{"compound": "conversion of adsorbed MoO₂(C₂H₅)F and adsorbed hydrogen into adsorbed MoO₂F and adsorbed C₂H₆ on Mo(110)", "method": "optB88-vdW//rev-vdW-DF2", "remark": "this method puts whole depositions too far uphill", "ΔE_r (each adsorbed species calculated separately) [eV]": 0.18}
{"compound": "the reaction C2H6* → 2 CH3* on Ru(10-15)", "method": "optB88-vdW//rev-vdW-DF2", "remark": "not checked against measurements", "ΔE_r (each adsorbed species calculated separately) [eV]": -0.50}